Simulation summary

Ga₃In₅N₈ (C2/m, #12) by r²SCAN+SOC (remark: doubtful: it includes the strain energy of another functional's geometry) => formation energy 0.04 eV/atom
Al₆CuCo (P6̄m2, #187) by EAM (force field) => atomic volume 16.6 A^3/atom
Zn4SbP3Cl4 (Cm) by GAM (remark: doubtful: it includes the strain energy of another functional's geometry) => formation energy -0.57 eV/atom
ZnV2O6 (C2) by GGA-PBEsol => median energy of optical excitations 5.407 eV
LuZrFeGe2 (C2/m) by GGA-PBEsol => min. optical phonon freq. at Γ (imag. as negative) 85.52 cm-1
CrMnPt6 (P4/mmm), +2% biaxial strain in the (110) plane by SevenNet-0 (machine-learned potential) => atomic volume 15.5 A^3/atom
EuCsTe₂ (P6₃/mmc, #194) by PET-OMat-S (machine-learned potential) => atomic volume 43.0 A^3/atom
Hf₂NbCr₃N₆ (P3m1, #156), at 10 GPa by HSEsol => net magnetic moment μ 0.61 μ_B/atom